Calculated properties

Task: estimate the PBE result for LaYGa₂O₆ (R32, rhombohedral) (remark: doubtful).
Answer: hole mass (harmonic mean over directions) 1.721 m_e